crystal & functional & anisotropic hyperfine constant b of ¹³C at C1 [MHz] \\
\hline
ClV⁺ center in 3C-SiC with a side Sn atom and a back Ge atom under (+0.83, +2, −2)% strain & r2SCAN hyperfine tensor & 20.6 \\